First-principles data

## GaSBr [P3m1]
the Wannier-Mott model (on r2SCAN's masses and permittivity) results
excitonic binding energy E_B from the Mott–Wannier model: 0.131 eV
Wannier-Mott exciton radius: 12.3 Å